[r2SCAN meta-GGA] Ni2ZrGa (P63/mmc): real part of the dielectric function at 633 nm = 7.0, imaginary part of the dielectric function at 633 nm = 12
[HSE06 hybrid DFT] C16H12BrMnN2O3S (P-1): calculated electronic band gap = 2.4 eV
[r2SCAN meta-GGA] tetragonal HfAsP (No. 129): shear modulus = 56.1 GPa, Young modulus = 147 GPa, ν = 0.31, calculated density = 9.02 g/cm3, bulk modulus = 128 GPa, elastic anisotropy (universal index) = 1.4
[r2SCAN+rVV10] monoclinic Rb2AcUTe4 (No. 10): hole effective mass along [010] = 2.1 m_e, hole eff. mass (3° from a) = 6.2 m_e
[r2SCAN meta-GGA] orthorhombic La3NiSn7 (No. 38): ε″ (interband, 0.5 eV) = 77, ε″ (interband, 0.75 eV) = 51, ε″ (interband, 1 eV) = 43, ε″ (interband, 1.25 eV) = 36, ε″ (interband, 1.5 eV) = 28, ε″ (interband, 2 eV) = 21
[r2SCAN+U] Co2In2O7 (I41/amd): electric field gradient V_zz at Co = 14.8 ×10²¹ V/m², EFG asymmetry parameter η at the Co site = 0.62, magnitude of the Co quadrupole coupling constant = 150 MHz, position of the highest-frequency peak in the cobalt NQR spectrum = 30.9 MHz, electric field gradient V_zz at In = -12.3 ×10²¹ V/m², EFG asymmetry parameter η at the In site = 0.32
[r2SCAN+rVV10] monoclinic C26H30O19 (No. 5): electron band mass = 38.00 m_e
[r2SCAN+rVV10] hexagonal Cs4Na2BiSb (No. 187): electron band mass = 0.18 m_e